Computed values

At the r2SCAN level, an O atom (bonded to 1 Ga and 2 Zn; 3.95 Å from the defect) at an O vacancy (charge 0; the missing O was bonded to 2 In and 2 Zn; nearest metals In at 1.8 Å, In at 2.2 Å, Zn at 2.5 Å and Zn at 2.6 Å) in low-density a-InGaZnO<sub>4</sub> model with ρ = 5.24 g·cm⁻³ (remark: not checked against measurements; a learned potential made the glass; with the core hole its sign may differ) shows an initial-state O 1s binding-energy shift (relative to its element's mean in the defect-free film) of -0.12 eV and an initial-state O 1s binding-energy shift (relative to the same atom without the defect) of 0.00 eV.